Computed values

MACE-MPA-0 (machine-learned potential) predicts that an Ir1 Ru1(001) slab in Pmmn (14.2 Å thick) has a surface energy γ of 3.54 J m-2. SevenNet-l3i5 (machine-learned potential) predicts that a baddeleyite-type hafnium dioxide(010) slab (7.8 Å thick) has a surface energy γ of 2.20 J m-2. DFT-PBE gives a C3 Hf1 N3 Nb2 Zr3(10-10) slab in P31m (4.8 Å thick) a surface energy γ of 2.74 J m-2. MACE-MPA-0+D3(BJ) (machine-learned potential) gives the (001) surface of SnS2 in Fd-3m (7.8 Å film) a surface energy γ of 0.56 J m-2. rSCAN gives an orthorhombic indium(II) sulfide(010) slab in Pnnm (5.3 Å thick) a surface energy γ of 0.81 J m-2. DFT (LDA) predicts that an Au1 Bi1 Cu1 Sn1(11-20) slab in P3m1 (8.7 Å thick) (remark: doubtful: it includes the strain energy of another functional's geometry) has a surface energy γ of 0.92 J m-2. In the lab, Ag (Fm-3m) shows a mean surface energy of 1.14 J/m² (crystal-vapour). DFT-PBEsol gives a fcc elemental silver(111) slab (14.0 Å thick) a surface energy γ of 0.99 J m-2. PBE+D3(BJ) gives a dicalcium stannide(001) slab in Pnma (19.2 Å thick) (remark: doubtful: it includes the strain energy of another functional's geometry) a surface energy γ of 1.17 J m-2. PET-MAD-S 1.6 (machine-learned potential) predicts that a wolframite-type magnesium tungsten oxide(001) slab in P2/c (7.4 Å thick) has a surface energy γ of 1.31 J m-2. r2SCAN+rVV10 predicts that an ordered SrCaSi0.5Ge0.5(100) slab in Pmn21 (9.8 Å thick) (remark: doubtful: it includes the strain energy of another functional's geometry) has a surface energy γ of 0.89 J m-2. MS2 predicts that an ordered PbS0.5Se0.5(11-20) slab in R-3m (8.6 Å thick) (remark: doubtful: it includes the strain energy of another functional's geometry) has a surface energy γ of 0.35 J m-2. DFT-PBEsol predicts that the (100) surface of InGaAs2 in C2 (8.4 Å film) (remark: doubtful: it includes the strain energy of another functional's geometry) has a surface energy γ of 0.60 J m-2.